compound & space group & case & functional & valence band maximum below the vacuum level [eV] \\
\hline
bismuth telluride Bi₂Te₃ & - & V_Te⁰ (6-fold site) in a sheet, 35-atom supercell & HSE06 & 4.83 \\
ZnGePAs & R3m & (11-20) surface, 7.8 Å film & LDA & 5.26 \\
ordered Hf₀.₅Zr₀.₅O₂ (010) surface & P2₁/m, no. 11 & 7.2 Å thick & PBE & 5.95 \\
Ga3AsSb2 & I-4m2 & (100) surface, 8.4 Å film & rSCAN & 4.81 \\